DFT results

Compound, Case, Functional, Remark, Result
unsupported monolayer graphene, "one impact of a neutral 25 eV Ar atom, arriving at 90° to the surface plane, directed at a point 0.1 Å from the center of the broadest gap among the uppermost atoms, line of approach 1.32 and 1.36 Å from two top carbon atoms, target at 0 K, depths beneath the host's outermost atom, negative toward the vacuum", r²SCAN molecular dynamics, "one trajectory, not a mean", potential energy gain after 71.4 fs 9.71 eV; potential energy gain after 113 fs 11.08 eV
surface-fluorinated monoclinic HfO₂(1̄11) (F areal density 18.3 nm⁻²), "one impact of a neutral 75 eV Ar atom, incident along the normal, aimed at a point 0.1 Å from the middle of the widest gap between the top atoms, on a line that passes 1.73 Å from F 1.0 Å above the top and 1.85 Å from F 0.3 Å above the top, slab at 0 K, depths below the host's highest atom, negative above it", r²SCAN molecular dynamics, "one trajectory, not a mean", potential energy gain after 0.7 fs -0.03 eV; potential energy gain after 4.1 fs -0.01 eV; potential energy gain after 7.5 fs 0.39 eV; potential energy gain after 11 fs 2.44 eV; potential energy gain after 14.5 fs 11.36 eV; potential energy gain after 19.5 fs 54.44 eV
monolayer WSe₂, "one impact of a neutral 25 eV Ar atom, perpendicular impact aimed 1.12 Å off the topmost Se and 1.16 Å off W 1.7 Å under the top, slab held at 0 K, depths counted downward from the highest host atom, negative above it", r²SCAN molecular dynamics, "one trajectory, not a mean", potential energy gain after 459.4 fs 8.61 eV
α-quartz SiO₂(0001) with 9.7 geminal silanols per nm² after 6.3 OH per nm² were exchanged for Cl, "one impact of a neutral 25 eV Ar atom, incident at 90° to the surface plane, undeflected path 1.52 Å from Cl and 1.33 Å from O, respectively 0.7 Å above and 2.2 Å below the highest host atom, depth positive below that atom, target temperature 0 K", r²SCAN molecular dynamics, "one trajectory, not a mean", potential energy gain after 1.2 fs -0.01 eV; potential energy gain after 7.1 fs 0.04 eV; potential energy gain after 13 fs 0.57 eV; potential energy gain after 19 fs 2.85 eV; potential energy gain after 25.2 fs 5.89 eV; potential energy gain after 32.1 fs 5.37 eV
rearranged form of amorphous Al2O3 with F, "one impact of a neutral 15 eV Ar atom, incident along the normal, aimed at a point 0.1 Å from the middle of the widest gap between the top atoms, on a line that passes 0.39 Å from Al 1.4 Å below the top and 1.55 Å from O 0.9 Å below the top, slab at 0 K, depths below the host's highest atom, negative above it", r²SCAN molecular dynamics, "one trajectory, not a mean; a learned potential made the glass", potential energy gain after 71.8 fs 7.85 eV; potential energy gain after 92.3 fs 8.11 eV; potential energy gain after 114.8 fs 6.59 eV; potential energy gain after 154.9 fs 6.10 eV; potential energy gain after 196.8 fs 5.38 eV
clean In₀.₅Ga₀.₅As(110) surface, "recoil ejection of As from the surface, outward normal kick of 7.593 eV, As site with 2 As-Ga and 1 As-In bonds to the surface, 0.18 Å down from the uppermost atom, 1.46 nm² surface cell at 0 K, one trajectory", r²SCAN molecular dynamics, -, potential energy gain after 138.56 fs 5.58 eV; potential energy gain after 174.14 fs 5.90 eV
"initially bare Al(111), then modified (added H: 7.3 per nm²)", "recoil ejection of AlH from the surface, kick along the outward normal to the group AlH as a whole, which has 2 Al-Al and 3 Al-H bonds to the surface and whose Al lies 1.58 Å below the highest atom, 0.83 nm² cell at 0 K, one trajectory after a recoil of 3.967 eV", r²SCAN molecular dynamics, the fragment may still share charge with the slab where its flight was stopped, potential energy gain after 10.15 fs 0.45 eV; potential energy gain after 21.87 fs 1.35 eV; potential energy gain after 37.5 fs 2.16 eV; potential energy gain after 55.28 fs 2.63 eV; potential energy gain after 72.87 fs 3.01 eV
clean Mo(110) surface after addition of 10.7 N/nm², "recoil ejection of N from the surface, individual trajectory of nitrogen recoiling perpendicularly outward from 0.33 Å below the slab's highest atom, initial kinetic energy 10.2 eV, 3 N–Mo bonds to the surface, 0 K, 0.84 nm² cell", r²SCAN molecular dynamics, -, potential energy gain after 4.63 fs 1.12 eV; potential energy gain after 9.69 fs 2.95 eV; potential energy gain after 14.42 fs 4.29 eV; potential energy gain after 20.76 fs 5.10 eV; potential energy gain after 27.67 fs 5.60 eV; potential energy gain after 36.48 fs 6.14 eV
"amorphous Si2N2O with 1.7 NH2, 3.4 OH and 3.4 NH per nm²", "recoil ejection of Si(OH) from the surface, kick along the outward normal to the group Si(OH) as a whole, which has 1 Si-O and 2 Si-N bonds to the surface and whose Si lies 2.26 Å below the highest atom, 1.18 nm² cell at 0 K, one trajectory after a recoil of 21.47 eV", r²SCAN molecular dynamics, a learned potential made the glass, potential energy gain after 67.68 fs 14.67 eV; potential energy gain after 87.48 fs 14.10 eV; potential energy gain after 105.2 fs 14.66 eV; potential energy gain after 126.77 fs 13.51 eV
fully H-terminated Si(111) surface dosed with a further 1.7 H atoms per nm², "recoil ejection of H from the surface, single trajectory, topmost H bonded to 1 surface Si atom and given 3.591 eV of kinetic energy along the outward normal, 1.15 nm² supercell, T = 0 K", r²SCAN molecular dynamics, -, potential energy gain after 2.18 fs 1.13 eV; potential energy gain after 5.09 fs 2.50 eV; potential energy gain after 9.58 fs 3.10 eV; potential energy gain after 14.97 fs 3.32 eV
initially clean asymmetric-dimer Ge(100)-p(2×2) with HF added to a coverage of 0.8 × 10¹⁴ cm⁻², "recoil ejection of H from the surface, one trajectory with 3.259 eV imparted along the outward normal to H lying 0.14 Å below the uppermost atom and held to the surface by 1 H-Ge bond, 1.28 nm² surface cell at 0 K", r²SCAN molecular dynamics, -, potential energy gain after 2.29 fs 1.04 eV; potential energy gain after 5.35 fs 2.29 eV; potential energy gain after 9.99 fs 2.79 eV; potential energy gain after 16.61 fs 3.00 eV